First-principles data

According to r²SCAN, FeCoRh4Ga2 (space group P4/mmm) has a net moment of 0.89 μB per atom.